PET-MAD-S 1.6 (machine-learned potential) predicts that calcite-type InBO3 (-1% (0001) biaxial strain) has an E_strained − E_unstrained of 2.093 meV atom⁻¹ and an average of the two in-plane principal stresses (tension taken as positive) of -3.217 GPa.
DFT-PBE predicts that Mg3Sr (#194) (+0.75% (0001) biaxial strain) has a cell volume per atom of 30.4 Å³/atom.
DFT-PBE predicts that AlGa2Sc3N6 (#8) has a d_min(Sc–first shell) of 2.053 Å and a maximum first-shell Sc–neighbour separation r_max of 2.126 Å.
optB88-vdW gives TaSSe (#187) (at a pressure of 1 GPa) a cell volume per atom of 20.8 Å³/atom.